Computed values

Pb2CdSnTe4 in R3m, +1% uniaxial strain along [0001] / r2SCAN / mean atomic volume: 32.6 Å3/atom
Ba4O3 in P-43m, cubic, under biaxial strain of +2.4% in the (111) plane / r2SCAN / frequency of the lowest Γ-point optical mode (negative values denote imaginary frequencies): 74.91 cm-1
Sn3SiO8 in P3, trigonal / PBEsol / ΔE_f: -1.67 eV per atom
SnGeSi6 in P-42m / PET-OMAD-S (machine-learned potential) (remark: without LO-TO splitting) / ω_max(Γ): 466 cm-1
ZrNb2ReS8 in P3m1, trigonal / vdW-DF / electronic density of states near the Fermi level (within about 0.4 eV): 0.609 states/eV per atom
La3Al in Pm-3m, cubic / PET-MAD-S 1.6 (machine-learned potential) / mean atomic volume: 31.0 Å3/atom
Tl2Ga2SSe3 in R3m, rhombohedral / r2SCAN+D3(BJ) / directionally averaged hole effective mass (harmonic mean): 0.350 m_e
Al3B2P3Sb2 in R3m, rhombohedral, keeping the Al3B2P3As2 lattice / r2SCAN / electronic density of states near the Fermi level (within about 0.2 eV): 0.134 states/eV per atom
Ag2LiSbTe4 in I-42m / PET-OMAD-S (machine-learned potential) (remark: without LO-TO splitting) / ω_max(Γ): 319 cm-1
SnTe3 in P4/mmm, tetragonal / PBEsol / mean atomic volume: 31.2 Å3/atom
Cu2ZnAl in Fm-3m, cubic, keeping the Ir2ZnAl lattice / HSEsol / electronic density of states near the Fermi level (within about 0.2 eV): 0.148 states/eV per atom
beta-lead(IV) oxide, uniaxial strain ε = -1.5% along [100] / r2SCAN / unit-cell parameter c: 3.414 Å / volumetric mass density: 9.419 g/cm^3 / mean distance to the closest neighbouring atom: 2.160 Å / minimum first-shell distance around O: 2.160 Å / longest O–X distance (X = first-shell neighbor): 2.180 Å / average strain perpendicular to the loading direction: 0.588 % [experiment: unstrained PbO2 (plattnerite (tetragonal), P42/mnm): density 9.4 g/cm³; unstrained PbO2 (rutile, P42/mnm): a = 4.946, c = 3.379 Å]
MgZnSe2 in Pmn21, on the lattice of MgCdSe2 / HSE06 / mean distance to the closest neighbouring atom: 2.550 Å / average of the 4 shortest interatomic distances from the Zn site: 2.557 Å
Sr2CuZn in R3m, rhombohedral / HSE06 / frequency of the lowest Γ-point optical mode (negative values denote imaginary frequencies): 64.95 cm-1
Y2ScInN4 in P4/mmm, tetragonal, under biaxial strain of -1.5% in the (001) plane / PET-MAD-S 1.6 (machine-learned potential) / frequency of the lowest Γ-point optical mode (negative values denote imaginary frequencies): -136.5 cm-1
Ta3In in P4/mmm, tetragonal / HSE06 / calculated band-gap energy: 0.00 eV